Simulation summary

KSr₂Y₂Ge₂O₈(AsO₄) (P2₁/m) was studied in HSE06, where its volume equals 15.9 Å³ per atom.

A (100) slab of Ag₃SbTe₄ (C2/m) was studied in r2SCAN+rVV10, where its surface energy equals 0.46 J/m².

Within revTPSS, Ni₂Sb (nickel antimonide) (C2/m) is found to have a density of 9.04 g/cm³ and a states at Fermi level of 0.59 per eV per atom.

LaSc(BO3)2 (R-3) was studied in r2SCAN, where its volume equals 11.8 Å³ per atom.

Ti₅C₄N (C2/m) was studied in r2SCAN, where its net magnetic moment equals 0.00 μB per atom.

Within r2SCAN, Sc7Co8Sn7 (R3) is found to have a shear modulus of 56 GPa and a Young's modulus of 138 GPa.

Within r2SCAN+rVV10, Ac₄Ga₂AsN₅ (C2/c) is found to have a volume of 19.4 Å³ per atom.

AgBi₄ReO₁₀ (silver bismuth rhenium oxide) (P-1) was studied in HSE06, where its computed least direct gap equals 2.42 eV, its computed band gap with spin-orbit coupling equals 2.07 eV and its density equals 9.14 g/cm³.